Computed values

tetragonal YCo₂P₂ in P4/nmm (in the unit cell of YRh₂P₂) was studied in GGA-PBEsol, where its total magnetic moment per atom equals 0.14 μ_B/atom.

Within GGA-PBEsol, tetragonal BaAu₂Al₂ in P4/nmm (at 1 GPa) is found to have a N(E) within ~0.2 eV of E_F of 0.592 states/eV per atom.

tetragonal HfFeAuSi₂ in I-4m2 was studied in GGA-PBEsol (remark: without LO-TO splitting), where its ω_max(Γ) equals 564 cm⁻¹.

Mg2GdLi in I4/mmm (on the lattice of Mg2GdAg) was studied in TASK, where its total magnetic moment per atom equals 0.00 μ_B/atom.

Within MACE-MPA-0 (machine-learned potential), monoclinic ZrGeSi₂O₈ in Pm is found to have a lowest zone-centre optic mode frequency (negative when imaginary) of 144.9 cm⁻¹.

CsInSnF6 in P312 was studied in HSE06 hybrid DFT, where its computed energy band gap equals 4.71 eV.

monoclinic AuZnInSe₃ in Cm was studied in GGA-PBEsol, where its average distance from the Au site to its 4 nearest neighbors equals 2.574 Å.

Ba3CaAg4Se2Te2F4 in I4mm (+0.8% biaxial strain in the (001) plane) was studied in r2SCAN meta-GGA, where its volume equals 22.9 Å3/atom.

Within GGA-PBEsol, NiAgCu2Al6 in P3m1 is found to have an elastic tensor component C33 of 251.1 GPa, an elastic tensor component C44 of 56.14 GPa, a Voigt-Reuss-Hill Poisson ratio ν_VRH of 0.285, a longitudinal wave speed c_L in a polycrystal of 6.209 km/s, a transverse elastic wave velocity in the polycrystal of 3.404 km/s and a Debye temperature derived from elastic moduli of 459.2 K.

Ba3SSe2 in Immm (+4.5% shear strain between [001] and [100]) was studied in DD-r2SCANH, where its computed E_g (direct) equals 3.607 eV.

Within PET-OMat-S (machine-learned potential), Cu3Te6BrCl2 in P1 is found to have a volume of 27.5 Å3/atom.

cubic Ag₃VTe₄ in P-43m was studied in r2SCAN+SOC, where its ΔH_f equals -0.20 eV atom⁻¹.